DFT results

[B2GP-PLYP-D3(BJ)//ωB97X-D3(BJ)] the gas-phase dissociative electron attachment e⁻ + RuCpH(CO) → RuH(CO) + Cp⁻ (remark: not checked against measurements): 0 K thermochemical threshold energy = 2.20 eV
[CCSD(T)//ωB97X-D3(BJ)] the gas-phase dissociative electron attachment e⁻ + TeH(SH) → TeH + SH⁻ (remark: not checked against measurements): 0 K thermochemical threshold energy = -0.18 eV
[B2GP-PLYP-D3(BJ)//ωB97X-D3(BJ)] gas-phase dissociative ionization e⁻ + YCp2 → YCp + Cp⁺ + 2 e⁻ (remark: not checked against measurements; a ground state's spin is unsure): 0 K thermochemical threshold energy = 12.44 eV
[B2GP-PLYP-D3(BJ)//ωB97X-D3(BJ)] gas-phase dissociative ionization e⁻ + Ta(vinyl)Cl4 → Ta(vinyl)Cl3⁺ + Cl + 2 e⁻ (remark: not checked against measurements): 0 K thermochemical threshold energy = 10.54 eV
[ωB97M-V//ωB97X-D3(BJ)] the gas-phase ion-pair formation e⁻ + C2F → CF⁺ + C⁻ + e⁻, parent molecule: fluoroethynyl radical (remark: not checked against measurements): 0 K thermochemical threshold energy = 13.04 eV
[ωB97M-V//ωB97X-D3(BJ)] the gas-phase dissociative electron attachment e⁻ + SbH2I → SbH2⁻ + I (remark: not checked against measurements): 0 K thermochemical threshold energy = 0.68 eV
[CCSD(T)//ωB97X-D3(BJ)] the gas-phase dissociative ionization e⁻ + BF(OH)2 → B(OH)2⁺ + F + 2 e⁻ (remark: not checked against measurements): 0 K thermochemical threshold energy = 14.05 eV
[CCSD(T)//ωB97X-D3(BJ)] electron-impact fragmentation of WF2Cl2 gas into the cation WF2Cl⁺ and the atomic anion Cl⁻ (remark: not checked against measurements; a ground state's spin is unsure): 0 K thermochemical threshold energy = 8.51 eV
[r²SCAN-D4//ωB97X-D3(BJ)] the gas-phase dissociative electron attachment e⁻ + Si(CH2Ph)F3 → SiF3 + CH2Ph⁻ (remark: not checked against measurements): 0 K thermochemical threshold energy = 2.62 eV
[PBE0-D3(BJ)//ωB97X-D3(BJ)] gas-phase electron-impact dissociative ionization GeF2(NH2) + e⁻ → F⁺ + GeF(NH2) + 2e⁻ (remark: not checked against measurements): 0 K thermochemical threshold energy = 20.56 eV
[PBE0-D3(BJ)//ωB97X-D3(BJ)] dissociative electron ionisation of an isolated SbHF molecule into SbF⁺, atomic hydrogen and 2 outgoing electrons (remark: not checked against measurements): 0 K thermochemical threshold energy = 11.16 eV
[PBE0-D3(BJ)//ωB97X-D3(BJ)] electron-impact fragmentation of AlF2I gas into the cation AlF2⁺ and the atomic anion I⁻ (remark: not checked against measurements): 0 K thermochemical threshold energy = 9.24 eV
[B2GP-PLYP-D3(BJ)//ωB97X-D3(BJ)] the gas-phase dissociative electron attachment e⁻ + InMe2(nPr) → InMe2⁻ + nPr (remark: not checked against measurements): 0 K thermochemical threshold energy = 1.25 eV
[PBE0-D3(BJ)//ωB97X-D3(BJ)] gas-phase dissociative electron attachment e⁻ + SbH2(OEt) → SbH2⁻ + OEt (remark: not checked against measurements; a structure keeps a stray imaginary mode): 0 K thermochemical threshold energy = 1.24 eV
[PBE0-D3(BJ)//ωB97X-D3(BJ)] gas-phase electron-impact dissociative ionization GeHF3 + e⁻ → F⁺ + GeHF2 + 2e⁻ (remark: not checked against measurements): 0 K thermochemical threshold energy = 22.71 eV
[ωB97M-V//ωB97X-D3(BJ)] process e⁻ + PdO(OH) → PdO + OH⁻ (dissociative attachment, gas phase) (remark: not checked against measurements): 0 K thermochemical threshold energy = 0.82 eV